Calculated properties

O$_3$TlV (space group Pbcm, orthorhombic) was studied in r2SCAN+rVV10, where its V/N equals 16.1 Å^3/atom.